wurtzite AlN (+3.6% biaxial strain in the (0001) plane, other dimensions held) was studied in PBE+D4, where its total (electronic + ionic) dielectric constant equals 9.4. Experimentally, unstrained AlN (P63mc) has a static permittivity of 9.1 (zero frequency).